Computed values

We ran LDA on Cl substituting for S in Na4CaCS [P-6m2] (1 in 4) (remark: doubtful: it includes the strain energy of another functional's geometry) and found that its energy of substitution is -0.52 eV.
When As substituting for S (site 5 of 5) in Zn6S5Se [P3m1] (1 in 20) is calculated with MACE-MPA-0 (machine-learned potential), the energy of substitution is 1.95 eV.
We ran PBE on a C substitutional on N (C_N) (site 4 of 4) in alpha-Si3N4 (1 out of 16) (remark: doubtful: it includes the strain energy of another functional's geometry) and found that its energy of substitution is 3.67 eV.
When an I substitutional on Te (I_Te) in tetragonal HfSiTe [P4/nmm, #129] (1 out of 8) is calculated with r2SCAN+D3(BJ), the energy of substitution is -0.04 eV.
When a Se substitutional on As (Se_As) (site 2 of 3) in monoclinic ordered In0.4Al0.6As [Cm, #8] (1 out of 15) is calculated with PET-MAD-S 1.6 (machine-learned potential), the energy of substitution is -0.42 eV.
When a N substitutional on C (N_C) (site 6 of 6) in trigonal GeSi5C6 [P3m1, #156] (1 out of 24) is calculated with SevenNet-l3i5 (machine-learned potential), the energy of substitution is -0.72 eV.
We ran r2SCAN+rVV10 on Hf substituting for Zr in ZrTiS3Se [P3m1] (1 in 4) (remark: doubtful: it includes the strain energy of another functional's geometry) and found that its energy of substitution is -0.10 eV.
We ran PBEsol on Ga substituting for Hg in HgZn4Te5 [I-4] (1 in 4) (remark: doubtful) and found that its energy of substitution is 0.45 eV.
When Au substituting for Cd in wurtzite CdS [P63mc] (1 in 18) is calculated with BLYP (remark: doubtful: it includes the strain energy of another functional's geometry), the energy of substitution is 2.71 eV.
We ran MACE-MPA-0 (machine-learned potential) on a Zr substitutional on Nb (Zr_Nb) in trigonal titanium niobium carbide (TiNbC) [P3m1, #156] (1 out of 9) and found that its energy of substitution is 0.17 eV.
We ran PBE on a C substitutional on N (C_N) in osbornite (TiN) (1 out of 16) (remark: doubtful) and found that its energy of substitution is 1.50 eV.
When a Ni substitutional on Co (Ni_Co) in calcite-type CoCO3 (1 out of 8) is calculated with PBE, the energy of substitution is -0.08 eV.
We ran PBE on a Br substitutional on Se (Br_Se) (site 2 of 6) in trigonal ordered Mg0.5Zn0.5Se [P3m1, #156] (1 out of 18) and found that its energy of substitution is 1.32 eV.
We ran PBEsol on a Cl substitutional on S (Cl_S) (next to 3 Be and 1 Zn) in trigonal beryllium zinc sulfide (BeZnS2) [P3m1, #156] (doped at 1 in 18, biaxially strained by -3% in the (0001) plane) (remark: doubtful: it includes the strain energy of another functional's geometry) and found that its energy of substitution is 2.36 eV.
When an As substitutional on Te (As_Te) in rhombohedral HgCdSTe [R3m, #160] (1 out of 7) is calculated with PET-OMat-S (machine-learned potential), the energy of substitution is 1.15 eV.
We ran LDA on a Si substitutional on C (Si_C) in Zr2CS MAX phase [P6_3/mmc, #194] (1 out of 8) (remark: doubtful: it includes the strain energy of another functional's geometry) and found that its energy of substitution is 2.17 eV.